Q: What does PBE give for BaBiSr(010) surface in Imm2, orthorhombic (10.6 Å film)?
A: The γ_surf is 0.37 J m⁻².

Q: What does r²SCAN give for AlIn2NSb2(100) surface in I-4m2, tetragonal (6.2 Å film) (remark: doubtful: it includes the strain energy of another functional's geometry)?
A: The γ_surf is 0.53 J m⁻².

Q: What does PBE+D3 give for CdPSbSn(11-20) surface in R3m, rhombohedral (4.4 Å film) (remark: doubtful: it includes the strain energy of another functional's geometry)?
A: The γ_surf is 0.52 J m⁻².

Task: estimate the r2SCAN+SOC result for CHf2N2Ti(110) surface in I4/mmm, tetragonal (8.9 Å film) (remark: doubtful: it includes the strain energy of another functional's geometry).
Answer: γ_surf 1.65 J m⁻²

Task: estimate the PBE result for Pb2Rh(101) surface in I4/mcm, tetragonal (4.5 Å film).
Answer: γ_surf 0.58 J m⁻²

Task: estimate the EAM (force field) result for Ag3Au(11-20) surface in R-3m, rhombohedral (7.2 Å film).
Answer: γ_surf 1.10 J m⁻²

Task: estimate the PBEsol result for NbSi4Ti(110) surface in F222, orthorhombic (6.2 Å film).
Answer: γ_surf 2.69 J m⁻²

Q: What does PBE give for C3NZr4(11-20) surface in R-3m, rhombohedral (8.3 Å film)?
A: The γ_surf is 3.08 J m⁻².

Q: What does r²SCAN give for CoMnP(010) surface in Pnma, orthorhombic (3.4 Å film) (remark: doubtful: it includes the strain energy of another functional's geometry)?
A: The γ_surf is 2.13 J m⁻².

Task: estimate the PET-MAD-S 1.6 (machine-learned potential) result for a (110) slab of SrB6 (strontium hexaboride) in Pm-3m, cubic (14.8 Å film).
Answer: γ_surf 3.25 J m⁻²

Q: What does r²SCAN give for the (001) surface of MgCuAl2 in Cmcm (7.0 Å film) (remark: doubtful: it includes the strain energy of another functional's geometry)?
A: The γ_surf is 1.55 J m⁻².

Task: estimate the PET-MAD-S 1.6 (machine-learned potential) result for ordered AlAs0.5Sb0.5(100) surface in P-4m2, tetragonal (6.4 Å film).
Answer: γ_surf 0.74 J m⁻²

Task: estimate the PET-MAD-S 1.6+D3(BJ) (machine-learned potential) result for ordered Hg0.5Zn0.5Se0.5Te0.5(11-20) surface in R3m, rhombohedral (6.6 Å film).
Answer: γ_surf 0.33 J m⁻²

Q: What does PET-MAD-S 1.6 (machine-learned potential) give for PbFCl-type BaClF(100) surface (4.4 Å film)?
A: The γ_surf is 0.40 J m⁻².

Task: estimate the PBEsol result for AlBi2O6Ti(11-20) surface in R-3, rhombohedral (5.5 Å film).
Answer: γ_surf 0.59 J m⁻²

Task: estimate the PBEsol result for the (100) surface of matlockite (PbFCl) in P4/nmm (8.1 Å film).
Answer: γ_surf 0.28 J m⁻²